First-principles data

[DFT (PBEsol)] Fe2AlB2 MAB phase, C_B, 10% C substitution: cell length a = 2.872 Å, b-axis length = 11.01 Å, lattice parameter c = 2.802 Å, average nearest-neighbor distance at the 2-coordinate dopant site = 1.655 Å, volume change per atom = -0.379 %
[r2SCAN meta-GGA] Ga2SeS, atomically thin sheet: m_e* = 0.22 m₀
[PW91] ZnCd3Te4 (space group P-43m): volume = 33.9 A^3/atom
[r2SCAN+rVV10] Bi2InSbTe6 (space group Pm), atomically thin sheet, 2L (remark: doubtful): conduction band minimum below the vacuum level = 4.83 eV